crystal & symmetry & method & remark & net magnetization [μB/atom] \\
\hline
orthorhombic Mn$_{2}$Co$_{2}$GaGe & Pmc2$_{1}$, #26 & r²SCAN & the magnetic order is undecided & 1.5 \\